DFT results

| formula | space group | method | net magnetic moment [μB per atom] |
|---|---|---|---|
| ZrPt8Be4 | I4/mmm | r2SCAN | 0.00 |
| Cu3In3SnBi2 | P3m1 | r2SCAN | 0.00 |